LC-ωPBE-D3(BJ)/SMD//B3LYP-D4 predicts that CH₃C(O)OOH + SiF₃(SiF₃) → CH₃COOH + SiF₃(OSiF₃) (in water) (un-ionized molecules at 1 M in pure water, without explicit solvation) (remark: checked against only a few measurements) has a Gibbs energy of reaction at 25 °C of -574.8 kJ/mol. rev-vdW-DF2 gives the reaction WOF4(g) + SiH(CH3)3(g) → W(s) + SiF4(g) + CO(g) + H2(g) + 2 CH4(g) (remark: this method missed its lab check, putting depositions too far uphill) an electronic reaction energy of -1.00 eV, a reaction free energy with each gas at 1 bar (200 °C) of -2.87 eV, a reaction free energy with each gas at 1 bar (300 °C) of -3.22 eV and a reaction free energy with each gas at 1 bar (400 °C) of -3.56 eV. r²SCAN predicts that an O atom (bonded to 1 In, 1 Ga and 1 Zn; 2.88 Å from the defect) at an O vacancy holding two H (charge +2; as one H on metal and a hydroxyl; the missing O was bonded to 4 Zn; nearest metals Zn at 1.9 Å, Zn at 1.9 Å, Zn at 2.0 Å, Zn at 2.0 Å and Ga at 3.6 Å) in amorphous In-Ga-Zn oxide (In:Ga:Zn = 5:1:6) (remark: not checked against measurements; a learned potential made the glass; without the cell's charged background, about 0.2 eV higher per unit of positive charge; with the core hole its sign may differ) has an initial-state O 1s binding-energy shift (relative to its element's mean in the defect-free film) of 0.15 eV and an initial-state O 1s binding-energy shift (relative to the same atom without the defect) of 0.28 eV. r²SCAN ΔSCF gives the Sr(Hf)–Sr(Hf) pair in HfZrO₄ (HZO) (space group Pc) (polar orthorhombic phase, Hf and Zr in alternate (001) planes, charge -2, atom: Sr with 8 O at 2.34 to 3.07 Å, part of the defect) (remark: such values missed their lab check, which had only other elements) a core-level Sr 3d binding-energy shift (relative to Sr on Hf's site at charge -2) of 1.05 eV, an initial-state part of the Sr 3d shift (relative to Sr on Hf's site at charge -2) of 1.04 eV and a final-state (screening) part of the Sr 3d shift (relative to Sr on Hf's site at charge -2) of 0.01 eV. r²SCAN + transition-state theory with a kT/h prefactor predicts that a Si•(O₂Si) dangling bond near the Si(110)/SiO₂ boundary (1.4 Å into the amorphous SiO2 from interface 1, total charge 0, reaction: Si-H + HCl → Si-Cl + H2) (remark: one path at one site in one model; not checked against measurements) has a log10 of the zero-point-corrected forward rate per second (at 125 °C) of -2.3 and a log10 of the zero-point-corrected forward rate per second (at 400 °C) of 4.1. HSE06 gives the Lu(Hf)–C(O) pair in m-hafnia (charge 0, spin 1/2, on the O site with 3 Hf at a mean 2.08 Å, about C1 symmetry, nucleus: Hf with 7 O at 2.05 to 2.22 Å, 3.07 Å from the atom with the most spin) a net spin on the atom (in its Voronoi cell) of 0.007 electrons and a net d spin on the atom (in its PAW sphere) of 0.006 electrons. PBEsol predicts that diffusion of the N self-interstitial along the Σ7 (21-30) twin boundary in WC-type TaN (remark: not checked against measurements) has a segregation energy from the same defect in bulk TaN (negative if bound) of -5.75 eV. rev-vdW-DF2 predicts that a bilayer of ZrSSe (Se-Zr-S from the bottom) on ZrSSe (S-Zr-Se from the bottom) midway between AbC AcB and AbC BaC stacking (sites lettered from the bottom, anions in capitals) (remark: not checked against measurements; sensitive to the choice of valence shells) has an energy relative to AbC AcB stacking of 14.00 meV per unit cell and an interlayer spacing between the facing atomic planes of 3.161 Å. r²SCAN gives the N(C)–N(C) pair in cubic diamond (carbon) (charge 0, D3d symmetry, atom: the other of the defect's two N, with 3 C as neighbours) a single-atom (Einstein) wavenumber (stiffest axis, with all other atoms held) of 1009 cm-1, a single-atom (Einstein) wavenumber (middle axis, with all other atoms held) of 997 cm-1 and a single-atom (Einstein) wavenumber (softest axis, with all other atoms held) of 760 cm-1. RPBE//r²SCAN+rVV10 predicts that the etch step (*O)2SiF2 + HF(g) → (*O)SiF3 + *OH (HF breaking the Si-O back bond, with a neighbouring group of the surface as the proton's relay; once the site has reacted with 1 HF) on SiO₂ (amorphous, free surface OH: 1.4 nm⁻²) (at the Si atom initially bonded to two F (1.58, 1.58 Å) and two O (1.59, 1.60 Å), 1.60 Å bond cleaved, 1.45 nm² surface cell) (remark: not checked against measurements; one patch of a glass that a learned potential made; one site of one small amorphous model; other bonds change too; the surface is metastable, as it has a lower form) has a reaction energy (from the separated reactants to the product) of 0.21 eV. r²SCAN + transition-state theory predicts that V_O defect in amorphous In-Si oxide, In/Si = 5/1 (site average) (remark: a learned potential made the glass; not checked against measurements) has a log10 of the lowest-barrier hop's rate per second (charge +2, the vacancy moves, at 100 °C) of 4.0, a log10 of the lowest-barrier hop's rate per second (charge +2, the vacancy moves, at 250 °C) of 6.6 and a log10 of the lowest-barrier hop's rate per second (charge +2, the vacancy moves, at 400 °C) of 8.1. TASK predicts that H at an interstitial site near the interface of nitrided SiO₂ on 4H-SiC(112̄0) (host a-SiO₂, depth from interface 1: 2.3 Å, bonded neighbors: 1 N at q = +1, 1 Si at q = -1) (remark: one site in one model; shallow levels aren't counted; its depth differs with its charge) has a stable charge with the Fermi level at the VBM of 4H-SiC of 1 e and a stable charge with the Fermi level at the CBM of 4H-SiC of -1 e. r²SCAN gives an O atom (bonded to 2 In, 1 Ga and 1 Zn; 3.14 Å from the defect) at an O vacancy holding two H (charge 0; as two H on metals; the missing O was bonded to 1 In, 1 Ga and 2 Zn; nearest metals Zn at 1.9 Å, Zn at 2.0 Å, In at 2.2 Å, Ga at 2.3 Å and Ga at 3.6 Å) in amorphous In-Ga-Zn oxide (In:Ga:Zn = 1:4:1) (remark: such values missed their lab check; a learned potential made the glass; includes a lasting rearrangement of the glass) a quadrupole coupling C_Q of ¹⁷O of -2.49 MHz and a field-gradient asymmetry η of 0.34. LDA on rescaled PBEsol geometries gives the open step along [11-2] on the Ti-ended (111) surface of TiN (space group Fm-3m) (unreconstructed, one layer high, from the vicinal (243) surface with terraces 8.9 Å wide, lowest-energy edge termination in PBEsol at midway chemical potentials, whose least coordinated atom is Ti with 3 neighbours, with 1 more N atom per period than the crystal and its terraces would have) (remark: the same calculation in r2SCAN+rVV10 missed its lab check; the unreconstructed terrace may be unstable against steps) a step formation energy per period (chemical potentials midway between the pure elements' limits) of -993 meV, a step formation energy per length (chemical potentials midway between the pure elements' limits) of -194.0 meV/Å, a step formation energy per period (Ti-rich, at pure Ti's chemical potential) of 1185 meV and a step formation energy per period (N-rich, at pure N's chemical potential) of -3171 meV. rev-vdW-DF2 predicts that the elementary step Mo(CO)5* → Mo(CO)4* + CO* on the Mo/N termination of β-Mo2N(001) (remark: this method puts whole depositions too far uphill; a bond is so stretched that an adsorbate may be little more than its pieces; a ligand is bound by another atom than usual) has a reaction energy (each species adsorbed separately) of -0.14 eV. HSE06 gives H interstitial near the o-Hf₀.₅Zr₀.₅O₂(100)/a-Al₂O₃ interface (host a-Al₂O₃, depth from interface 1: 0.1 Å, bonded neighbors: 1 O at q = +1, 2 Al at q = -1) (remark: one site in one model; a metastable level; the H stays a proton, with its electrons on the stack's own atoms; its depth differs with its charge; this method missed its lab check; includes rebonding) a vertical level above valence band of orthorhombic Hf0.5Zr0.5O2 (charge -1 to 0) of 0.46 eV, a relaxation energy after the vertical transition (charge -1 to 0) of 2.53 eV and a mass-weighted displacement ΔQ between the charge states (0/-1) of 8.3 amu^½ Å. r²SCAN gives the Oᵢ defect in CoSi₂ (cobalt disilicide) (space group Fm3̄m) (another low-energy site, O next to 2 Si, host Co displaced off lattice sites, 1.08 Å from the nearest ideal Co site) a Bader charge of O of -1.64 e and a Bader volume of O of 12.0 Å³. r²SCAN+rVV10 gives Ag(111) + 3.5 Br/nm² (adsorbed on the bare surface) (surface area of 0.86 nm² per cell) a mean Bader charge (added Br bonded to 3 Ag, in an fcc hollow) of -0.44 e and a mean Br-Ag bond length (added Br bonded to 3 Ag, in an fcc hollow) of 2.731 Å. transition-state theory on r²SCAN+rVV10 gives an isolated Sb adatom on the bare TaC(100) surface (remark: this method missed its lab check on barriers) a rate per path of hopping in the easiest direction (25 °C) of 3.6e-05 s⁻¹, a rate per path of hopping in the easiest direction (100 °C) of 0.073 s⁻¹, a rate per path of hopping in the easiest direction (250 °C) of 430 s⁻¹ and a rate per path of hopping in the easiest direction (400 °C) of 53000 s⁻¹. PBE0-D3(BJ)/SMD//B3LYP-D4 predicts that HF-induced Si–H bond breaking in the silicon model cluster Si(SiH₃)₃–H in water (extra explicit waters: 2, etchant: 1 M, mechanism: associative) (remark: this method missed its lab check) has a Gibbs energy barrier at 25 °C (largest rise from the reactants or any minimum reached first) of 125.5 kJ/mol and a log10 of the Eyring rate per bond in s⁻¹ (25 °C, 1 mol/L of etchant) of -9.2. r²SCAN gives an O atom (bonded to 3 Ga at 1.83 to 2.00 Å) in amorphous oxide of In and Ga in the atomic ratio 1:5 (pristine structure from quench run 6) (remark: such values missed their lab check; a learned potential made the glass) a quadrupole coupling C_Q of ¹⁷O of 5.97 MHz and a field-gradient asymmetry η of 0.47. TASK on r²SCAN geometries predicts that hydrogen-doped TiO₂ in the anatase (I41/amd) structure (H on 0.781% of O sites, 4.6×10²⁰ H atoms per cm³) (non-SOC calculation, ordered array of neutral impurities, host at its undoped r2SCAN lattice constants) (remark: not checked against measurements) has a number of free electrons per dopant of 1. G0W0@ωB97X-D3(BJ)//ωB97X-D3(BJ) gives gaseous FeBr2(CO) (name: dibromo(carbonyl)iron) (remark: not checked against measurements) a binding energy of occupied level 1 (counted from the highest, with levels of like energy grouped) of 10.1 eV, a binding energy of occupied level 2 (counted from the highest, with levels of like energy grouped) of 10.2 eV, a binding energy of occupied level 3 (counted from the highest, with levels of like energy grouped) of 10.3 eV, a binding energy of occupied level 4 (counted from the highest, with levels of like energy grouped) of 10.6 eV, a binding energy of occupied level 5 (counted from the highest, with levels of like energy grouped) of 10.7 eV and a binding energy of occupied level 6 (counted from the highest, with levels of like energy grouped) of 10.9 eV. LDA predicts that an antiparallel bilayer of CdI2-type ZnCl2 on PtS2 sliding from AbC AcB to AbC BaC stacking (stacking written from the bottom layer up, anion sites capitalized, lattice mismatch fully accommodated by strain) (remark: not checked against measurements) has a peak interlayer shear stress (out of AbC BaC stacking) of 277 MPa. r²SCAN+rVV10 on rescaled r²SCAN geometries gives He bound to the Al vacancy in Al3 Ni2 (space group P3̄m1) (lowest of the inequivalent Al sites, He coordinated by 5 Ni and 3 Al, vacancy formation included, He from He gas, removed Al referenced to the pure element) (remark: not checked against measurements; a lower form may have been missed) a solution energy (without zero-point energy) of 4.86 eV and a solution energy (with zero-point energy from r2SCAN) of 4.92 eV. r²SCAN+rVV10 gives polar orthorhombic (Pca21) Hf₀.₅Zr₀.₅O₂ with Ti on 12.5% of the cation sites (polar-phase (001) in-plane lattice, ε_∥ = +2%, this phase in its lowest-energy epitaxial orientation, single quasirandom Hf₁₄Zr₁₄Ti₄O₆₄ supercell) (remark: not checked against measurements) an energy relative to the polar Pca21 film of -13.3 meV per formula unit. transition-state theory on rev-vdW-DF2//r²SCAN+rVV10 gives the reaction AsH2C(CH3)3(g) → AsHC(CH3)3* + H* (dissociative adsorption; AsHC(CH3)3 goes to the Ga atom and H to the Sb atom) at two bonded surface atoms (bare Ga and bare Sb) on clean GaSb(110) (1.58 nm² cell) (remark: r2SCAN+rVV10 missed its lab check on barriers) a log10 of the rate constant of crossing the barrier in s⁻¹ (from the adsorbed state, 400 °C) of 4.5, a log10 of the rate constant of crossing the barrier in s⁻¹ (from the adsorbed state, 550 °C) of 6.0 and a log10 of the rate constant of crossing the barrier in s⁻¹ (from the adsorbed state, 700 °C) of 7.1. ωB97M-V//ωB97X-D3(BJ) predicts that gaseous VCpF (name: (cyclopentadienyl)fluorovanadium) (remark: not checked against measurements; a ground state's spin is unsure; the ion is at best metastable; a dipole-bound anion wouldn't show in this basis) has an adiabatic electron affinity of -0.12 eV. r²SCAN gives the Hᵢ–Re(W) pair in 2H-tungsten diselenide (2H polytype, at the measured lattice, charge 0, C2v symmetry, local vibrational mode: the highest of 3, an asymmetric W-H-W stretch) an isotope shift of the harmonic wavenumber (D in place of the defect's H) of -411.8 cm-1 and a harmonic H/D wavenumber ratio (D in place of the defect's H) of 1.410. HSE06 on r²SCAN geometries predicts that an O atom (bonded to 1 In and 2 Ga; to 1 In, 2 Ga and 1 Zn without the defect; 2.37 Å from the defect) at an O vacancy (charge +2; the missing O was bonded to 1 In and 2 Ga; nearest metals Ga at 2.0 Å, In at 2.0 Å, Ga at 3.0 Å, Ga at 3.1 Å and Ga at 3.5 Å) in amorphous In-Ga-Zn-O (In:Ga:Zn = 2:3:1) (remark: such values missed their lab check; a learned potential made the glass; the sign means little, as η is near 1) has a quadrupole coupling C_Q of ¹⁷O of 5.20 MHz. r²SCAN gives C on Si's site next to N on Si's site in diamond cubic Si (space group Fd-3m) (net spin 1 μB at charge 0 and 0 μB at charge -1) a mass-weighted displacement ΔQ between the charge states (0/-1) of 0.76 amu^½ Å and a largest displacement of an atom between the charge states (0/-1) of 0.07 Å. r²SCAN ΔSCF predicts that a Zn atom (neighbours O at 1.84, 1.90, 2.04 and 2.16 Å; nearest metal In at 3.00 Å; 3.02 Å from the defect) at interstitial H (charge +1; as a hydroxyl; nearest metals Zn at 2.5 Å, In at 2.7 Å, Zn at 3.0 Å, Zn at 3.1 Å and Ga at 3.4 Å) in InGaZnO₄ in a low-density amorphous state at 5.24 g/cm³ (remark: not checked against measurements; a learned potential made the glass; includes a lasting rearrangement of the glass; without the cell's charged background, about 0.2 eV higher per unit of positive charge) has a core-level Zn 2p binding-energy shift (relative to its element's mean in the defect-free film) of -0.16 eV.